Calculated properties

DFT-LDA gives MgCoGe2N4 in Cm a magnetization M of 0.27 μB/atom.

MACE-MPA-0 (machine-learned potential) predicts that Al2In5P2As5 in R3m ([0001] axis strained uniaxially by +2%) has a V/N of 27.2 Å³ per atom.

GGA-PBE predicts that SnSi2O6 in C2 (+1.8% shear strain between [001] and [010]) has a total energy per atom referenced to zero strain of 0.266 meV per atom and a shear stress τ of 0.337 GPa.

r²SCAN predicts that InBNP in P3m1 has a C44 of 51.78 GPa.